With r2SCAN+SOC, we obtain for CoAl₄ (I4/mmm) a density of states within about 0.4 eV of the Fermi level of 0.407 states/eV per atom.
Calculations on substitutional F on the O site (FO) in infinite-layer SrCuO₂ (P4/mmm) (1 in 16) with GGA-PBEsol yield a density of states within about 0.4 eV of the Fermi level of 0.172 states/eV per atom.
Calculations on neutral antisite Ta on the Mo sublattice (TaMo) in TaTiMo₂Al₁₂ (I4/mmm) (32-atom cell) with r2SCAN+rVV10 yield a density of states within about 0.4 eV of the Fermi level of 0.256 states/eV per atom.
Calculations on Mn₂AlSi (P4/mmm) with HSE06 hybrid DFT yield a density of states within about 0.4 eV of the Fermi level of 0.432 states/eV per atom, a spin polarisation near the Fermi level of -47.07 % and a largest spin moment on one atom of 3.020 μB.